w-ZnO:Mg with Mg at 50% of cation sites, filling adjacent (0001) cation layers successively, supercell of Zn24Mg24O48, σij = 0 for all components; r2SCAN+rVV10 (remark: not checked against measurements); thickness-mode electromechanical coupling coefficient kt²: 17.0 %
HF/Mo(111); optB88-vdW//rev-vdW-DF2 (remark: the same calculation in rev-vdW-DF2 missed its lab check); adsorption energy, with more negative values meaning stronger binding: -0.52 eV
amorphous phase of In-Ga-Zn-O with 1:1:2 cation stoichiometry, Zn atom (bonded to 4 O at 1.93 to 2.05 Å) (the higher in coupling of 2 such), defect-free quenched configuration #5; r2SCAN with semicore states (remark: such values missed their lab check; a learned potential made the glass); electric quadrupole interaction constant C_Q(⁶⁷Zn): 28.4 MHz
t-ZrO2:La (P42/nmc) with 6.25% La on the cation sublattice and 1.56% charge-compensating V_O on the O sublattice, zero stress, one Zr30La2O63 special quasirandom structure (SQS); r2SCAN (remark: the same calculation in r2SCAN+rVV10 missed its lab check); relative energy with respect to the ferroelectric Pca2_1 phase: 4.1 meV per formula unit
a-HfO2 (6.7 OH/nm²), reaction O-H* + HfI4 → O-HfI3* + HI at a full inhibitor layer of butylphosphonic acid (bound by BuPO3H2 + OH* → PC4H10O3* + H2O; 3.3 per nm²), less one molecule per cell,, 1.19 nm² surface unit cell; optB88-vdW//r2SCAN+rVV10 (remark: not checked against measurements; from a constrained structure, not a true saddle; one patch of a glass that a learned potential made; the products lie above the transition state); energy of the transition state with respect to the separated reactants: -0.62 eV; change in transition-state energy on inhibition, inhibited minus uninhibited, most favourable site on each surface: 1.36 eV
Al–Ti co-doped polar o-phase Hf0.5Zr0.5O2 (Pca2_1) with Al on 12.5% and Ti on 6.25% of cation sites, compensated by vacancies on 3.12% of O sites, zero stress, one Hf13Zr13Al4Ti2O62 special quasirandom structure (SQS); PBEsol (remark: a more distorted form of the stress-free polar phase is lower); mean static k value at fixed strain: 25.4; static dielectric constant along the long a axis at fixed strain: 21.1; εb at fixed strain (static): 27.2; static relative permittivity εr along the polar c-axis at constant strain: 28.0
InGaZnO4 (IGZO) (space group P2/m), Ga-site Al adjacent to Zn-site Mg, Ga and Zn ordered in rows, charge 0, atom: O with 1 Al at 1.80 Å, 1 Mg at 1.97 Å, 1 Zn at 1.98 Å and 1 Ga at 2.19 Å, 1.8 Å from the defect; PBEsol ΔSCF on r2SCAN geometries (remark: such values missed their lab check); O 1s binding energy shift with respect to the corresponding site in the pristine bulk: -0.20 eV; O 1s XPS chemical shift vs. the mean of all oxygen sites in the defect-free crystal: -0.10 eV
gaseous GaClI2, name: chlorodiiodogallium; B2GP-PLYP-D3(BJ)//ωB97X-D3(BJ) (remark: not checked against measurements; probably a little low, as the bonds to iodine come out too short); EA_v: 0.73 eV; vertical photodetachment energy of the anion: 2.97 eV